MgCd3S4 [Pmm2]
functional: PBEsol
V/N: 24.1 A^3/atom

YAgSSe [Cmm2], +2.25% uniaxial strain along [010]
functional: r2SCANh
calculated E_gap: 1.87 eV

MgGeP2 [I-42d], +2% biaxial strain in the (100) plane, other dimensions held
functional: PBEsol
calculated E_gap: 1.38 eV
measured: unstrained MgGeP2 (sphalerite, F-43m): band gap = 2.0 eV

ZnMgSr₂ [#65]
functional: PBEsol
N(E) within ~0.4 eV of EF: 0.775 states/eV per atom

Zr₂HfSe₃Te₃ [#156], at 4.5 GPa
functional: HSE06+D3(BJ)
calculated E_gap: 0.00 eV

InAuSb2 [Cmmm]
functional: PBEsol
incompressibility: 53 GPa

GeHfO₄ [#14]
functional: PBEsol
remark: doubtful: two programs disagree under PBEsol
ε(0): 32.0

HgZn₄STe₄ [#160]
functional: r2SCAN
V/N: 28.0 A^3/atom

MoSi2-type AlAu₂, (110)-plane biaxial strain: +2%
functional: r2SCAN
cell length a: 3.336 angstrom
c: 8.967 angstrom
density ρ: 14.02 g/cm3
average nearest-neighbor distance: 2.690 angstrom
shortest Al–neighbor distance in the first coordination shell: 2.690 angstrom
distance from Al to its farthest first-shell neighbor: 3.336 angstrom

Al₃Cu₂Ca [#191]
functional: PBEsol
V/N: 16.7 A^3/atom

KSbS2 [P-3m1]
functional: LDA
formation energy: -0.80 eV/atom

Zn2SSe [P-4m2], +2.4% biaxial strain in the (001) plane, other dimensions held
functional: r2SCAN
remark: without LO-TO splitting
highest-frequency Γ mode without LO–TO splitting: 299 cm-1